{"formula": "AlInHg", "sg": "F-43m", "xc": "PBE", "average volume per atom [Å^3/atom]": 25.2}
{"formula": "HfZrTi2O8", "sg": "I-4", "case": "+2.4% biaxial strain in the (001) plane", "xc": "PBE", "remark": "doubtful", "ΔE vs. the undeformed cell [meV per atom]": 15.99}